Computed values

r2SCAN+rVV10 run on Si(HPO3)2 in P-3 finished: hole self-trapping energy = 0.62 eV, depth of the self-trapped hole's level = 2.01 eV
DFT-r2SCAN run on Pt5SbP in P4/mmm, #123 finished: density = 16.55 g/cm³, energy above competing phases = 106 meV/atom, cohesive energy = 5.17 eV/atom, states at Fermi level = 0.62 per eV per atom